Formula	Symmetry	System	Method	Remark	Result
Al(CH3)3 adspecies on the Al termination of Ni2Al3(10-11)	-	-	r²SCAN+rVV10//rev-vdW-DF2	the same calculation in rev-vdW-DF2 missed its lab check on binding energies; some starts fell apart, so it may be short-lived	harmonic free energy of adsorption at 10 Pa (200 °C) 0.03 eV; harmonic free energy of adsorption at 10 Pa (300 °C) 0.29 eV; harmonic free energy of adsorption at 10 Pa (400 °C) 0.56 eV
bcc Mo Σ11 (113)[1-10] symmetric tilt grain boundary containing Cr	-	solute swapped for a Mo atom 1.1 Å from the plane of the boundary, one per 0.99 nm² of boundary area	r2SCAN	this method missed its lab check	segregation energy from a substitutional site in bulk Mo (negative if bound) -0.30 eV
reconstructed α-cristobalite SiO2(101) bearing NH2, after adsorption of 3.7 HF/nm²	-	1.63 nm² surface cell	rev-vdW-DF2//r²SCAN+rVV10	the surface is metastable, as it has a lower form	shift of the vacuum level from the unmodified surface (against the potential deep in the slab) 0.38 eV
4H-SiC	-	pair made of a chlorine dopant on a carbon site and a vanadium dopant on a silicon site, 4H polytype, charge +2, spin 1, on the quasi-cubic site of C and the quasi-cubic site of Si, about C3v symmetry, nucleus: V with 4 C at 1.98 to 2.41 Å and 1 Cl at 2.35 Å, part of the defect and with the most spin	HSE06	-	net spin on the atom (in its Voronoi cell) 1.797 electrons; net s spin on the atom (in its PAW sphere) 0.013 electrons; net p spin on the atom (in its PAW sphere) 0.005 electrons; net d spin on the atom (in its PAW sphere) 1.729 electrons
cubic W	Im-3m	In randomly substituted for W, defect-to-lattice-site ratio 3.0:100	LDA on PBEsol geometries	-	density of states at the Fermi level 0.44 states/(eV atom)
otherwise clean GaN(11-20)	-	reaction H2O(g) + Cl* → OH* + HCl(g) (exchange with a surface group; the molecule's H atom bonds to the surface group's Cl atom, and the rest of the molecule stays on the surface) at a surface Ga atom, a neighbouring N bears H, 1.14 nm² cell	r²SCAN+rVV10	-	change in the cell's outward dipole (after the step, with any gaseous product gone, from the surface before the step) 0.13 e Å
Ge-I	-	S_{Ge}–Sb_{Ge} center, lowest-energy structure taken separately for each charge	DD-r²SCAN	-	relaxation volume (charge +1, Fermi level at the valence band top) 12.8 Å³; relaxation volume (charge +1, Fermi level at the conduction band bottom) 20.6 Å³; slope of the formation energy with tensile biaxial strain in the (001) plane (charge +1, Fermi level at the valence band top) -77 meV/%; slope of the formation energy with tensile strain under uniaxial stress along [110] (charge +1, Fermi level at the valence band top, minimum over orientations) -79 meV/%; slope of the formation energy with tensile strain under uniaxial stress along [110] (charge +1, Fermi level at the valence band top, maximum over orientations) 3 meV/%
a-In–Ga–Zn–O with cation ratio In:Ga:Zn = 2:3:1	-	O atom (bonded to 1 In and 2 Ga; 2.72 Å from the defect) at an O vacancy (charge +2; the missing O was bonded to 2 Ga and 1 Zn; nearest metals Ga at 1.7 Å, Ga at 2.3 Å, Zn at 2.5 Å, Ga at 3.4 Å and Zn at 3.7 Å)	HSE06 on r²SCAN geometries	such values missed their lab check; a learned potential made the glass; includes a lasting rearrangement of the glass	quadrupole coupling C_Q of ¹⁷O 4.17 MHz
cubic GaSb	-	point defect Be_{Ga}	DD-RSH-CAM	this method missed its lab check	highest stable charge 0.00 e; lowest stable charge -1 e
corundum (Al2O3)	-	Ca_{Al}–Si_{Al} center, charge +2, spin 1, about C1 symmetry, nucleus: O with 4 Al at 1.87 to 2.20 Å and 1 O at 2.15 Å, with the most spin	DD-PBE0 on HSE06 geometries	-	isotropic ¹⁷O hyperfine coupling a -30.9 MHz; axial ¹⁷O hyperfine coupling b (A∥ = a + 2b) -46.1 MHz; quadrupole coupling eQVzz/h of ¹⁷O -9.86 MHz; net spin on the atom (in its Voronoi cell) 0.563 electrons
hexagonal La2O3	-	point defect Zn_{La}, charge +2, spin 3/2, about C3v symmetry, nucleus: O with 4 La at 2.29 to 2.47 Å, 4.93 Å from the atom with the most spin, mean of 3 alike	HSE06	a lower, rearranged state exists; the ground state is unsure	principal ¹⁷O hyperfine value (smallest in size) 0.05 MHz; principal ¹⁷O hyperfine value (middle in size) 0.06 MHz; principal ¹⁷O hyperfine value (largest in size) -3.24 MHz; core-polarization part of the isotropic ¹⁷O hyperfine coupling 0.93 MHz
interstitial H in amorphous In-Ga-Sn-Zn oxide (In:Ga:Sn:Zn = 2:1:1:2)	-	Fermi level at the conduction band minimum, against ½H2	HISS	a learned potential made the glass; not checked against measurements; some of its traps are shallow in r2SCAN, and may ionise in a larger cell	standard deviation over sites of the formation energy (charge -1) 0.54 eV